Relaxed structures from a DFT study of an As vacancy near the interface of Al2O3 on As-terminated In0.5Ga0.5As(001)

They can include metastable forms and reference structures, such as a clean host or a free molecule. Learned potentials proposed many of the starting structures, and made any amorphous part.

A periodic cell (Al116As111Ga48H8In48O162, charge -1), relaxed in HSE06:
493
Lattice="11.849 11.7451 0 -11.849 11.7451 0 -0.5169 -0.4714 31.2563" pbc="T T T"
As 4.145 4.773 0.226
As -10.909 12.523 0.237
As 0.925 12.488 0.23
As -3.923 13.82 0.243
As 7.937 13.813 0.24
As 4.152 16.483 0.197
As -3.716 7.748 0.284
As -3.765 19.495 0.282
As -1.188 4.86 0.405
H 5.255 5.798 0.403
As -1.21 16.603 0.398
H 5.26 17.511 0.376
As 0.671 6.532 0.51
As 0.65 18.28 0.481
As -8.377 9.379 0.637
As 3.437 9.359 0.636
As -2.239 9.705 0.659
As 9.553 9.705 0.674
In -0.034 2.798 1.596
In -6.049 8.743 1.558
In 5.748 8.744 1.6
Ga -9.191 11.499 1.614
Ga 2.639 11.481 1.634
In -0.055 14.518 1.563
In -6.144 14.722 1.674
In 5.724 14.696 1.683
Ga -3.327 11.759 1.768
Ga 8.485 11.759 1.792
Ga 2.619 5.766 1.943
Ga -2.833 5.939 1.886
In -0.146 8.636 1.915
Ga 2.623 17.512 1.875
Ga -2.861 17.696 1.871
In -0.176 20.381 1.879
As -7.739 13.087 3.019
As 4.112 13.073 3.017
As -4.466 4.416 3.117
As 10.086 13.145 3.108
As -1.77 13.154 3.117
As -4.49 16.179 3.118
As -4.59 10.18 3.222
As 4.195 18.961 3.171
As 4.14 7.256 3.257
As 1.384 10.16 3.344
As 7.179 10.209 3.264
As 1.415 15.913 3.256
As 1.391 21.887 3.295
As 1.396 4.184 3.354
As -1.701 7.301 3.529
As -1.73 19.063 3.514
In -6.194 11.68 4.634
Ga 2.841 14.523 4.644
Ga -3.177 14.595 4.587
Ga 8.695 14.578 4.59
In 5.696 5.749 4.7
In -0.28 11.648 4.709
In 11.585 11.623 4.664
In 5.547 11.666 4.745
Ga -9.011 14.495 4.693
In 5.722 17.49 4.69
Ga 2.805 20.392 4.683
Ga 2.763 8.698 4.812
Ga -3.163 8.772 4.813
Ga 8.616 8.772 4.782
In -0.135 17.416 4.754
In -0.116 5.747 4.884
As -7.711 10.159 6.141
As -10.43 13.032 6.128
As -4.534 13.109 6.077
As 1.414 13.13 6.071
As 7.315 13.102 6.081
As -1.85 16.032 6.14
As -1.821 4.242 6.167
As 4.161 4.232 6.182
As -4.552 7.225 6.169
As 7.235 7.263 6.192
As 10.038 10.191 6.205
As 4.184 15.971 6.152
As 1.454 18.924 6.171
As -1.75 10.154 6.266
As 3.936 10.288 6.331
As 1.376 7.324 6.365
In -0.18 2.77 7.59
Ga -3.174 5.743 7.628
Ga 2.741 5.705 7.617
In -6.112 8.709 7.648
In 5.656 8.796 7.627
Ga -9.083 11.581 7.635
Ga -3.146 11.666 7.587
Ga 8.668 11.666 7.615
In -6.09 14.516 7.64
In -0.21 14.553 7.552
In 5.797 14.553 7.638
Ga 2.794 17.434 7.62
Ga -3.196 17.522 7.613
In -0.183 20.403 7.606
Ga 2.458 11.789 7.921
In -0.123 8.884 8.049
As -1.663 12.978 9.047
As 1.404 4.231 9.087
As -4.513 4.29 9.12
As 4.178 7.136 9.063
As -1.834 7.18 9.103
As -10.44 10.11 9.105
As -4.478 10.159 9.081
As 7.34 10.168 9.092
As -7.689 13.036 9.106
As 4.205 13.132 9.113
As 10.067 13.079 9.081
As -4.464 15.966 9.093
As 1.42 15.971 9.067
As -1.791 18.947 9.09
As 4.143 18.927 9.066
In 0.354 11.265 9.728
Ga -3.135 2.805 10.545
In -0.262 5.661 10.518
In 11.656 11.598 10.544
Ga -9.062 14.519 10.546
Ga -3.032 14.462 10.509
In -0.2 17.422 10.521
Ga -3.095 8.716 10.611
Ga 8.705 8.695 10.563
In -6.064 11.578 10.58
In 5.76 11.624 10.563
Ga 2.801 14.521 10.583
In -6.085 17.404 10.576
In 5.703 17.483 10.579
Ga 2.779 20.351 10.555
Ga 3.021 8.233 10.876
As -1.555 10.273 11.799
As 1.339 12.92 11.779
As -4.544 7.222 12.015
As -7.652 10.043 11.994
As 4.193 10.048 11.994
As -10.464 13.099 12.004
As -4.438 13.09 12.004
As 7.358 13.121 12.038
As -1.733 15.914 12.028
As -4.526 18.934 12.006
As 1.368 18.889 12.005
As -1.775 4.187 12.076
As 4.152 4.205 12.066
As 1.311 7.039 12.106
As 10.083 10.157 12.051
As 4.125 16.002 12.078
Ga -9.044 11.568 13.316
Ga 2.743 11.587 13.282
Ga -3.204 5.704 13.415
In -0.244 8.718 13.437
Ga -2.971 11.627 13.377
Ga -3.163 17.406 13.394
Ga 8.761 11.708 13.496
In -0.121 14.385 13.471
In -6.011 14.527 13.527
In 5.785 14.577 13.549
Ga 2.671 17.401 13.51
In -0.178 20.382 13.493
In -0.168 2.759 13.609
Ga 2.697 5.572 13.557
In -6.096 8.618 13.595
In 5.775 8.598 13.596
As -1.858 7.143 14.844
As -10.42 10.224 14.824
As -4.386 10.237 14.837
As 1.433 10.203 14.805
As -7.68 12.972 14.795
As 4.133 12.97 14.771
As 4.028 7.088 14.946
As 7.404 10.244 14.899
As -1.866 18.862 14.853
As -4.519 16.121 15.041
As 4.005 18.862 14.954
As -4.541 4.397 15.062
As -1.687 13.033 15.098
As 1.367 15.903 15.076
As -1.715 1.313 15.162
As 1.389 4.176 15.187
Ga 8.786 8.739 16.301
Ga -3.051 8.757 16.298
Ga 2.852 8.835 16.28
Ga -8.995 8.855 16.3
In -6.157 11.513 16.323
In 5.606 11.523 16.36
Ga -9.04 14.211 16.445
Ga 2.78 14.245 16.404
Ga -3.107 14.635 16.426
In -0.312 17.479 16.437
Ga -3.15 2.915 16.47
In -0.321 5.783 16.463
In 5.545 5.684 16.569
In -11.93 11.482 16.618
In -0.066 11.489 16.589
In 5.519 17.458 16.572
As -5.261 7.969 17.508
As 0.744 7.968 17.493
As 6.58 7.952 17.511
As 0.741 19.684 17.478
H -3.386 12.054 17.735
H 8.413 12.052 17.734
As -4.494 13.09 17.743
As -9.715 12.265 17.803
As 2.135 12.295 17.785
As 7.308 13.091 17.759
As -7.263 15.23 17.782
As 4.562 15.248 17.756
As -1.197 9.454 17.909
As -7.137 9.609 17.853
As 4.687 9.571 17.861
As -1.203 21.169 17.906
As -1.856 4.511 18.244
As -1.851 16.247 18.241
H 1.064 7.663 18.942
H 1.046 19.373 18.929
Al 3.016 3.958 19.443
Al 3.011 15.698 19.441
O -2.236 11.506 19.748
O 9.617 11.507 19.737
O 1.416 4.668 19.753
O -4.962 5.903 19.83
O 1.414 16.41 19.758
O -4.959 17.647 19.831
Al -0.16 3.752 19.861
Al -4.927 7.847 19.902
Al 6.925 7.846 19.905
Al -0.162 15.495 19.862
O 0.002 1.964 19.962
Al -3.207 5.716 19.973
O -0.001 13.708 19.964
Al -3.203 17.458 19.971
Al -10.275 12.795 20.084
Al 1.569 12.793 20.073
O -4.9 9.616 20.194
O 6.951 9.62 20.185
Al -4.373 13.486 20.17
Al 7.47 13.487 20.182
O -7.325 12.107 20.319
O 4.536 12.103 20.316
O -3.069 7.489 20.401
O -3.068 19.234 20.398
Al -1.442 1.056 20.498
O -2.713 2.336 20.52
Al -3.513 10.674 20.513
Al 8.343 10.675 20.507
Al -1.442 12.799 20.504
O -2.712 14.081 20.525
O 3.83 5.174 20.558
Al -6.222 10.824 20.605
Al 5.64 10.827 20.623
O 3.829 16.912 20.559
Al -7.335 13.723 20.744
Al 4.509 13.717 20.749
O -9.098 14.249 20.663
O 2.751 14.242 20.659
O -5.73 14.539 20.706
O 6.109 14.54 20.707
Al -6.367 5.752 20.875
Al 5.485 5.753 20.877
O -4.722 11.915 20.931
O 7.138 11.913 20.947
Al 2.14 5.847 21.042
Al 2.139 17.587 21.044
O -6.392 7.517 21.087
O 5.462 7.519 21.09
O -10.721 11.63 21.291
O 1.125 11.625 21.28
O 2.642 7.527 21.407
O 2.641 19.268 21.408
O -0.693 3.868 21.588
O -3.097 4.962 21.602
O 0.403 6.388 21.6
O -0.693 15.61 21.592
O -3.096 16.707 21.603
O 0.4 18.132 21.603
Al -2.011 8.254 21.663
Al -2.007 19.997 21.659
O -0.307 20.632 21.848
O -0.31 8.887 21.85
O -2.713 9.883 21.88
O 9.139 9.883 21.874
Al -2.505 3.325 22.013
Al -7.7 8.324 22.008
Al 4.151 8.325 22.008
O -7.11 10.042 22.009
O 4.744 10.042 22.014
Al -2.506 15.07 22.016
O -1.348 0.748 22.278
O -1.347 12.493 22.284
O -5.599 5.13 22.402
Al 1.087 7.855 22.385
Al 0.641 10.402 22.368
O -5.598 16.873 22.402
Al 1.087 19.598 22.386
Al 0.642 22.146 22.37
O 2.003 4.766 22.495
O -7.42 14.407 22.489
O 4.425 14.404 22.492
Al -5.657 15.071 22.457
Al 6.188 15.074 22.458
O 2 16.509 22.499
Al 0.205 4.984 22.627
O 7.804 14.302 22.649
Al 0.201 16.729 22.631
Al 2.724 3.195 22.713
O -4.042 14.302 22.656
Al 2.723 14.94 22.721
Al -3.917 5.894 22.918
Al -3.918 17.639 22.918
O -2.581 7.173 22.986
O -9.922 9.4 23.029
O 1.927 9.403 23.029
O -2.579 18.919 22.983
Al -2.117 10.858 23.224
Al 9.731 10.858 23.221
Al -0.423 1.85 23.323
O 1.249 2.437 23.292
Al -0.424 13.598 23.327
O 1.249 14.177 23.297
Al -7.053 10.983 23.574
Al 4.796 10.984 23.579
O -1.734 3.003 23.668
O -7.743 7.729 23.714
O 4.108 7.73 23.714
O -1.735 14.751 23.673
O -0.444 10.731 23.824
O -5.952 12.496 23.754
O 5.897 12.497 23.755
O -0.445 22.477 23.822
O -3.379 11.772 24.021
O 8.472 11.776 24.018
Al -4.374 13.233 24.022
Al 7.475 13.237 24.02
O 1.246 7.297 24.081
O -8.305 12.264 24.112
O 3.544 12.265 24.114
O 1.242 19.044 24.084
O -4.763 7.037 24.245
O -4.763 18.79 24.237
O -0.394 5.173 24.312
O -5.725 14.901 24.311
O 6.125 14.903 24.31
O -0.397 16.919 24.317
O -3.522 4.855 24.381
O -5.721 10.009 24.369
O 6.129 10.011 24.37
Al -7.208 13.692 24.431
Al 4.641 13.693 24.433
O -3.525 16.604 24.385
O -2.809 9.438 24.52
O 9.04 9.444 24.514
O 3.23 3.298 24.602
Al -3.047 7.716 24.625
Al -9.268 8.572 24.556
Al 2.582 8.573 24.554
O 3.229 15.043 24.604
Al -3.05 19.467 24.618
Al -6.462 7.182 24.785
Al 5.389 7.184 24.784
O -8.085 9.973 24.845
O 3.765 9.974 24.845
Al -1.879 4.29 24.893
Al -1.882 16.036 24.897
O -0.006 1.4 24.993
Al -4.142 10.45 24.956
Al 7.707 10.455 24.955
O -0.01 13.145 24.998
Al -5.167 4.645 25.093
Al -5.169 16.386 25.096
Al 1.542 2.396 25.193
Al 1.54 14.138 25.197
O 5.109 5.479 25.256
Al 0.827 6.088 25.315
O 5.106 17.222 25.257
Al 0.823 17.836 25.319
Al -11.971 11.468 25.396
Al -0.124 11.467 25.398
Al -8.823 11.455 25.666
Al 3.026 11.454 25.667
Al 3.597 4.611 25.801
O -3.951 13.416 25.813
O 7.898 13.418 25.811
Al 3.594 16.357 25.801
O 2.483 5.905 25.937
O -10.489 10.748 25.939
O 1.36 10.748 25.936
O 2.479 17.65 25.938
O -2.271 6.987 25.959
Al -6.533 9.846 25.988
Al 5.317 9.847 25.989
O -2.274 18.739 25.952
O 0.998 3.688 26.226
O 0.996 15.43 26.229
O -6.525 8.089 26.313
O 5.325 8.09 26.314
O 2.23 8.442 26.308
O -9.382 13.053 26.272
O 2.468 13.052 26.275
O -6.908 13.73 26.256
O 4.943 13.731 26.257
O 2.227 20.184 26.311
O -1.982 3.455 26.444
O -1.986 15.201 26.448
O -1.515 11.803 26.486
O 10.336 11.805 26.484
Al -2.328 1.673 26.608
O -4.741 10.245 26.591
O 7.108 10.25 26.59
Al -2.328 13.418 26.612
O -5.033 15.853 26.746
O 6.823 15.856 26.743
Al -5.295 14.091 26.757
Al 6.556 14.094 26.757
O 0.306 6.714 26.895
O -7.428 11.115 26.868
O 4.419 11.114 26.87
O 0.3 18.457 26.902
Al -1.25 7.549 27.242
Al -1.258 19.3 27.238
O -0.7 9.253 27.265
Al 1.141 9.559 27.338
O -0.701 21.001 27.265
Al 1.141 21.303 27.34
O 3.507 3.861 27.448
O 3.508 15.604 27.446
Al 2.149 6.99 27.467
Al -8.35 13.787 27.531
Al 3.5 13.786 27.532
Al 2.15 18.731 27.471
Al 1.114 3.664 27.965
Al -6.64 7.62 28.049
Al -1.217 10.828 27.99
Al 10.632 10.831 27.988
Al 1.114 15.408 27.968
Al 5.205 7.621 28.051
O 3.832 6.531 28.247
O 3.837 18.275 28.245
Al -2.152 3.714 28.303
Al -5.087 4.855 28.343
Al -4.156 10.022 28.255
Al 7.689 10.023 28.254
Al -2.157 15.46 28.309
Al -5.097 16.594 28.347
O -2.473 1.941 28.373
O -5.257 6.588 28.432
O 6.585 6.583 28.43
O -3.445 8.471 28.389
O 8.392 8.471 28.39
O -11.381 11.128 28.382
O 0.471 11.127 28.375
O -2.474 13.687 28.377
O -4.951 13.777 28.42
O 6.901 13.776 28.42
O 1.856 2.134 28.605
O 1.787 8.454 28.648
Al -7.095 11.225 28.633
Al 4.753 11.225 28.635
O 1.854 13.878 28.609
O -0.489 4.104 28.672
O 1.684 5.291 28.701
O -2.8 11.124 28.706
O 9.049 11.123 28.703
O -0.491 15.854 28.669
O 1.684 17.042 28.692
O 1.787 20.197 28.651
O -3.381 4.919 28.754
O -1.498 6.757 28.83
O -7.14 9.163 28.773
O 4.707 9.162 28.778
O -3.39 16.662 28.756
O -1.515 18.505 28.821
O -7.394 13.087 28.89
O 4.457 13.088 28.891
Al 3.611 4.898 28.976
O -5.3 11.179 29
O 6.547 11.179 29
Al 3.62 16.639 28.969
Al -3.402 6.867 29.109
Al -3.416 18.611 29.106
O -8.867 11.046 29.172
O 2.984 11.046 29.179
Al -3.857 12.556 29.204
Al 7.993 12.556 29.202
O -6.431 15.843 29.213
O 5.429 15.845 29.202
Al -10.291 12.211 29.349
Al -0.09 17.484 29.334
Al -0.087 5.724 29.363
Al 1.555 12.207 29.351
Al -8.782 9.286 29.58
Al 3.065 9.284 29.583
Al -6.179 14.101 29.693
Al 5.671 14.105 29.693
H -2.342 9.447 30.485
H 9.416 9.492 30.499

A periodic cell (Al116As111Ga48H8In48O162, charge -2, net moment 1 μB), relaxed in HSE06:
493
Lattice="11.849 11.7451 0 -11.849 11.7451 0 -0.5169 -0.4714 31.2563" pbc="T T T"
As 4.141 4.757 0.212
As -10.91 12.521 0.235
As 0.924 12.497 0.224
As -3.935 13.827 0.234
As 7.931 13.815 0.239
As 4.146 16.481 0.2
As -3.732 7.747 0.277
As -3.754 19.496 0.281
As -1.198 4.854 0.399
H 5.248 5.786 0.392
As -1.206 16.611 0.397
H 5.253 17.509 0.38
As 0.661 6.525 0.503
As 0.656 18.284 0.494
As -8.399 9.377 0.636
As 3.443 9.367 0.633
As -2.256 9.705 0.654
As 9.566 9.703 0.676
In -0.043 2.792 1.593
In -6.073 8.742 1.558
In 5.756 8.741 1.59
Ga -9.197 11.501 1.627
Ga 2.639 11.489 1.627
In -0.059 14.523 1.562
In -6.145 14.72 1.689
In 5.715 14.696 1.69
Ga -3.337 11.767 1.762
Ga 8.493 11.759 1.79
Ga 2.618 5.757 1.927
Ga -2.845 5.938 1.88
In -0.16 8.633 1.904
Ga 2.62 17.502 1.893
Ga -2.861 17.694 1.877
In -0.182 20.37 1.913
As -7.746 13.093 3.035
As 4.104 13.073 3.024
As -4.471 4.415 3.121
As 10.085 13.145 3.117
As -1.784 13.168 3.105
As -4.49 16.182 3.124
As 4.153 7.238 3.228
As -4.619 10.194 3.205
As 4.191 18.956 3.185
As 1.396 4.175 3.338
As 1.376 10.16 3.322
As 7.193 10.201 3.252
As 1.408 15.902 3.273
As 1.388 21.889 3.31
As -1.717 7.306 3.522
As -1.735 19.042 3.539
Ga -3.182 14.601 4.607
Ga 8.691 14.579 4.604
In 5.696 5.751 4.713
In 11.583 11.628 4.684
In -6.197 11.693 4.658
In -0.283 11.661 4.68
In 5.572 11.667 4.724
Ga -9.015 14.513 4.715
Ga 2.83 14.511 4.671
In 5.717 17.479 4.706
Ga 2.8 20.39 4.698
Ga 2.776 8.691 4.758
Ga -3.206 8.776 4.786
Ga 8.61 8.765 4.8
In -0.146 17.388 4.793
In -0.128 5.73 4.854
As -10.432 13.042 6.142
As -4.542 13.127 6.099
As 1.372 13.131 6.089
As 7.315 13.098 6.09
As -1.816 4.244 6.173
As 4.143 4.264 6.201
As -4.557 7.227 6.176
As 7.226 7.266 6.208
As -7.714 10.161 6.151
As -1.845 10.235 6.202
As 10.036 10.189 6.215
As -1.847 15.996 6.187
As 4.18 15.959 6.169
As 1.449 18.919 6.181
As 1.402 7.301 6.296
As 3.984 10.242 6.272
In -0.171 2.788 7.616
Ga -3.155 5.761 7.637
Ga -9.08 11.59 7.649
Ga 8.658 11.651 7.635
Ga 2.781 17.422 7.634
Ga -3.215 17.509 7.626
In -0.189 20.396 7.622
Ga 2.778 5.775 7.677
In -6.116 8.711 7.662
In 5.615 8.735 7.687
Ga -3.132 11.743 7.668
In -0.274 14.464 7.659
In 5.773 14.517 7.661
In -6.096 14.553 7.652
In -0.195 8.879 7.776
Ga 2.464 11.67 7.784
As -4.509 4.281 9.114
As 1.406 4.264 9.096
As -1.779 7.213 9.103
As -10.441 10.111 9.11
As -4.48 10.164 9.083
As 7.315 10.164 9.101
As -7.687 13.049 9.111
As 4.16 13.045 9.092
As 10.067 13.079 9.082
As -4.528 16.03 9.126
As 1.407 15.95 9.068
As -1.799 18.94 9.097
As 4.141 18.918 9.071
As 4.021 7.285 9.183
As -1.609 12.866 9.22
In 0.843 10.753 9.933
Ga -3.051 14.465 10.436
In -0.207 17.407 10.528
Ga -3.127 2.805 10.555
Ga 2.788 2.796 10.551
In -0.213 5.711 10.579
In 5.658 5.768 10.565
Ga -3.076 8.733 10.6
Ga 8.689 8.692 10.568
In -6.062 11.586 10.587
In 5.729 11.588 10.62
In 11.656 11.601 10.553
Ga 2.793 14.482 10.559
In 5.709 17.474 10.581
Ga 2.778 20.347 10.559
Ga 2.547 8.724 10.715
As -1.495 10.235 11.784
As 1.38 12.858 11.766
As -4.521 7.216 11.997
As -7.652 10.043 11.994
As -10.461 13.106 12.004
As -4.431 13.103 11.993
As 7.363 13.116 12.034
As -1.751 15.891 12.011
As -4.53 18.93 12.015
As 1.37 18.879 12.004
As -1.763 4.195 12.07
As 4.151 4.219 12.074
As 1.374 7.051 12.14
As 4.24 10 12.062
As 10.082 10.153 12.052
As 4.131 15.971 12.058
Ga -9.043 11.572 13.316
Ga -2.942 11.628 13.33
Ga 2.828 11.577 13.29
Ga -3.193 5.701 13.417
In -0.225 8.655 13.449
In -0.116 14.351 13.421
Ga -3.16 17.397 13.382
Ga 8.764 11.704 13.505
In -6.01 14.531 13.512
In 5.793 14.568 13.55
Ga 2.681 17.381 13.494
In -0.178 20.375 13.49
In -0.157 2.769 13.616
Ga 2.69 5.573 13.571
In -6.078 8.612 13.575
In 5.8 8.598 13.629
As -10.415 10.218 14.82
As -4.355 10.227 14.807
As 1.454 10.195 14.793
As -7.676 12.975 14.796
As 4.153 12.981 14.804
As -1.862 7.128 14.87
As 7.444 10.232 14.931
As 4.022 18.85 14.935
As -1.864 18.856 14.853
As 4.041 7.074 14.97
As 1.37 15.877 15.049
As -4.515 16.114 15.041
As -4.535 4.393 15.059
As -1.667 13.016 15.08
As -1.702 1.313 15.164
As 1.404 4.158 15.217
Ga -8.981 8.844 16.281
Ga -3.042 8.753 16.301
Ga 2.861 8.831 16.283
In -6.133 11.503 16.288
Ga -3.027 20.481 16.329
In 5.633 11.515 16.363
Ga 2.787 14.25 16.411
Ga -3.097 14.617 16.398
In -0.302 17.461 16.413
Ga -3.14 2.915 16.465
In -0.308 5.772 16.471
Ga -9.043 14.184 16.463
In 5.554 5.67 16.584
In -11.921 11.469 16.621
In -0.042 11.47 16.572
In 5.533 17.459 16.568
As 6.595 7.948 17.517
As -5.254 7.973 17.505
As 0.75 7.963 17.502
As 0.77 19.657 17.467
H -3.369 12.04 17.726
H 8.426 12.065 17.747
As -4.477 13.075 17.729
As -7.128 9.617 17.835
As -9.708 12.238 17.82
As 2.142 12.301 17.793
As 7.317 13.1 17.759
As -7.259 15.199 17.811
As 4.566 15.256 17.768
As -1.188 9.454 17.912
As 4.705 9.573 17.876
As -1.161 21.146 17.929
As -1.845 16.243 18.235
As -1.858 4.51 18.25
H 1.093 19.331 18.911
H 1.058 7.651 18.954
Al 3.007 3.959 19.443
Al 3.01 15.702 19.444
O 9.616 11.497 19.741
O 1.41 4.667 19.755
O -4.963 5.903 19.832
O -2.236 11.505 19.751
O 1.414 16.412 19.763
O -4.955 17.641 19.837
Al -0.167 3.748 19.86
Al -4.928 7.847 19.898
Al 6.928 7.841 19.907
Al -0.163 15.495 19.86
O -0.001 1.959 19.964
Al -3.207 5.714 19.973
O 0.002 13.708 19.971
Al -3.197 17.454 19.966
Al -10.278 12.79 20.089
Al 1.571 12.792 20.077
O -4.902 9.616 20.195
O 6.953 9.61 20.198
Al -4.364 13.482 20.155
Al 7.468 13.486 20.175
O -7.32 12.118 20.316
O 4.524 12.106 20.326
O -3.072 7.487 20.404
O -3.065 19.229 20.402
Al -1.445 1.048 20.498
O -2.715 2.328 20.525
Al -3.514 10.672 20.511
Al 8.336 10.673 20.512
Al -1.438 12.796 20.503
O -2.707 14.078 20.525
O 3.827 5.174 20.557
Al -6.223 10.83 20.597
Al 5.624 10.817 20.597
O 3.827 16.915 20.567
Al -7.325 13.745 20.702
Al 4.511 13.724 20.744
O -9.109 14.252 20.679
O 2.748 14.251 20.677
O -5.708 14.544 20.698
O 6.113 14.543 20.709
Al 5.486 5.748 20.876
Al -6.368 5.753 20.876
O -4.719 11.916 20.926
O 7.127 11.911 20.933
Al 2.137 5.847 21.042
Al 2.137 17.59 21.046
O -6.393 7.517 21.086
O 5.462 7.511 21.092
O -10.725 11.633 21.303
O 1.124 11.625 21.286
O 2.639 7.526 21.409
O 2.639 19.271 21.409
O -0.694 3.861 21.591
O -3.097 4.959 21.604
O 0.399 6.386 21.604
O -0.692 15.609 21.593
O -3.091 16.705 21.601
O 0.399 18.134 21.606
Al -2.013 8.253 21.661
Al -2.009 19.998 21.66
O -0.312 8.885 21.852
O -2.715 9.882 21.881
O 9.137 9.882 21.879
O -0.309 20.634 21.854
Al -2.507 3.322 22.013
Al -7.7 8.327 22.005
Al 4.151 8.321 22.005
O -7.113 10.046 22.003
O 4.738 10.039 22.007
Al -2.503 15.068 22.015
O -1.351 0.742 22.28
O -1.348 12.489 22.285
O -5.599 5.131 22.404
Al 1.084 7.852 22.388
Al 0.638 10.4 22.37
O -5.594 16.871 22.404
Al 1.086 19.6 22.386
Al 0.638 22.146 22.376
O 2.003 4.762 22.492
O -7.41 14.413 22.471
O 4.43 14.405 22.494
Al -5.651 15.067 22.45
Al 6.189 15.074 22.459
O 2 16.511 22.502
Al 0.206 4.978 22.626
Al 0.202 16.729 22.629
Al 2.724 3.182 22.676
O -4.036 14.302 22.661
O 7.804 14.301 22.654
Al 2.721 14.936 22.701
Al -3.917 5.892 22.917
Al -3.914 17.637 22.913
O -2.582 7.173 22.987
O -9.923 9.402 23.031
O 1.921 9.4 23.033
O -2.579 18.919 22.985
Al -2.117 10.862 23.22
Al 9.731 10.861 23.221
Al -0.422 1.85 23.317
O 1.249 2.437 23.283
Al -0.421 13.596 23.324
O 1.25 14.177 23.292
Al -7.054 10.987 23.567
Al 4.795 10.983 23.57
O -1.736 2.999 23.669
O -7.743 7.732 23.712
O 4.106 7.729 23.713
O -1.73 14.749 23.672
O -0.447 10.728 23.825
O -5.952 12.496 23.754
O 5.896 12.496 23.758
O -0.447 22.476 23.828
O -3.38 11.771 24.02
O 8.469 11.774 24.021
Al -4.375 13.233 24.022
Al 7.473 13.236 24.023
O 1.245 7.292 24.083
O -8.307 12.267 24.105
O 3.542 12.264 24.109
O 1.244 19.045 24.083
O -4.765 7.036 24.246
O -4.764 18.785 24.24
O -0.397 5.169 24.31
O -5.723 14.901 24.308
O 6.125 14.903 24.313
O -0.397 16.92 24.316
O -3.523 4.856 24.382
O -5.724 10.009 24.363
O 6.126 10.008 24.365
Al -7.209 13.697 24.421
Al 4.638 13.694 24.429
O -3.521 16.603 24.381
O -2.811 9.437 24.521
O 9.038 9.44 24.518
O 3.231 3.296 24.591
Al -3.049 7.716 24.624
Al -9.268 8.574 24.554
Al 2.581 8.57 24.553
O 3.227 15.042 24.602
Al -3.05 19.464 24.62
Al -6.464 7.183 24.783
Al 5.387 7.182 24.782
O -8.086 9.978 24.84
O 3.764 9.974 24.841
Al -1.88 4.286 24.891
Al -1.88 16.034 24.895
O -0.001 1.403 24.988
Al -4.146 10.448 24.952
Al 7.704 10.451 24.952
O -0.005 13.143 24.993
Al -5.169 4.647 25.093
Al -5.168 16.39 25.087
Al 1.549 2.401 25.179
Al 1.544 14.14 25.191
O 5.107 5.478 25.251
Al 0.828 6.078 25.315
O 5.104 17.223 25.256
Al 0.823 17.837 25.316
Al -11.97 11.474 25.397
Al -0.124 11.468 25.397
Al -8.823 11.459 25.66
Al 3.026 11.454 25.663
Al 3.595 4.609 25.791
O -3.951 13.417 25.811
O 7.896 13.418 25.813
Al 3.592 16.356 25.798
O 2.486 5.907 25.935
O 1.36 10.748 25.935
O -10.488 10.751 25.938
O 2.478 17.65 25.938
O -2.274 6.987 25.958
Al -6.536 9.848 25.982
Al 5.314 9.846 25.983
O -2.275 18.738 25.956
O 1.001 3.696 26.214
O -6.91 13.733 26.25
O 0.996 15.43 26.226
O -6.529 8.091 26.311
O 5.323 8.089 26.311
O 2.23 8.442 26.308
O -9.383 13.057 26.265
O 2.467 13.051 26.272
O 4.94 13.732 26.255
O 2.229 20.187 26.309
O -1.983 3.455 26.445
O -1.986 15.201 26.447
O -1.515 11.806 26.484
O 10.338 11.811 26.485
Al -2.331 1.675 26.611
O -4.746 10.248 26.586
O 7.105 10.247 26.587
Al -2.33 13.419 26.611
Al -5.298 14.096 26.749
O -5.032 15.858 26.738
O 6.82 15.857 26.742
Al 6.552 14.096 26.756
O 0.305 6.711 26.891
O -7.432 11.117 26.865
O 4.419 11.115 26.865
O 0.301 18.462 26.897
Al -1.249 7.548 27.238
Al -1.256 19.3 27.24
O -0.701 9.253 27.262
Al 1.141 9.559 27.336
O -0.701 21.002 27.265
Al 1.141 21.306 27.338
O 3.504 3.862 27.441
O 3.504 15.605 27.445
Al 2.149 6.988 27.465
Al -8.351 13.788 27.523
Al 3.498 13.786 27.529
Al 2.147 18.734 27.469
Al 1.116 3.668 27.955
Al -6.645 7.622 28.047
Al 5.204 7.622 28.047
Al -1.22 10.828 27.987
Al 10.631 10.832 27.987
Al 1.112 15.409 27.965
O 3.833 6.532 28.246
O 3.832 18.277 28.246
Al -2.154 3.716 28.305
Al -5.091 4.856 28.342
Al -4.161 10.024 28.251
Al 7.689 10.024 28.251
Al -2.158 15.461 28.306
Al -5.096 16.599 28.339
O -2.476 1.944 28.375
O -5.262 6.589 28.426
O 6.586 6.588 28.427
O -3.452 8.473 28.386
O 8.396 8.473 28.389
O -11.381 11.13 28.38
O 0.468 11.126 28.373
O -2.477 13.689 28.375
O -4.954 13.779 28.411
O 6.897 13.777 28.419
O 1.852 2.136 28.598
O 1.784 8.453 28.647
Al -7.099 11.228 28.629
Al 4.751 11.225 28.631
O 1.852 13.878 28.604
O 1.785 20.201 28.649
O -0.488 4.107 28.664
O 1.683 5.296 28.694
O -2.804 11.127 28.7
O 9.047 11.125 28.7
O -0.493 15.852 28.669
O 1.68 17.04 28.696
O -3.384 4.921 28.751
O -1.502 6.759 28.826
O -7.144 9.164 28.773
O 4.705 9.164 28.773
O -3.39 16.664 28.752
O -1.51 18.504 28.824
O -7.397 13.09 28.884
O 4.455 13.088 28.889
Al 3.614 4.897 28.969
O -5.305 11.18 28.996
O 6.545 11.179 28.996
Al 3.614 16.64 28.97
Al -3.406 6.87 29.106
Al -3.413 18.613 29.107
O -8.868 11.048 29.172
O 2.98 11.046 29.171
Al -3.863 12.559 29.2
Al 7.989 12.556 29.202
O -6.43 15.847 29.202
O 5.425 15.846 29.202
Al -10.293 12.214 29.348
Al 1.553 12.208 29.347
Al -0.087 5.727 29.356
Al -0.094 17.476 29.35
Al -8.786 9.288 29.582
Al 3.063 9.286 29.581
Al -6.182 14.105 29.688
Al 5.667 14.106 29.693
H -2.358 9.447 30.48
H 9.454 9.476 30.504
